{"compound": "an O vacancy with 2 La in place of 2 Hf beside it near the interface of monoclinic HfO2(001) on amorphous SiO2", "system": "0.7 Å into the monoclinic HfO2 from interface 1", "method": "r2SCAN meta-GGA", "remark": "one site in one model; not checked against measurements", "passivation reaction energy (negative if exothermic) exchanging atoms with double hcp La and hcp Hf (Fermi level at mid-gap of monoclinic HfO2) [eV]": -0.50}
{"compound": "complex of an O vacancy and 2 substitutional La (replacing 2 neighboring Hf) close to the amorphous HfO2/amorphous In3GaZn2O8 interface", "system": "0.1 Å into the amorphous HfO2 from interface 1", "method": "HSE06 hybrid DFT", "remark": "one site in one model; a lower structure may be missing; a hybrid's energy for a metal is a doubtful reference; not checked against measurements", "passivation reaction energy (negative if exothermic) exchanging atoms with double hcp La and hcp Hf (Fermi level at mid-gap of amorphous In3GaZn2O8) [eV]": 5.55}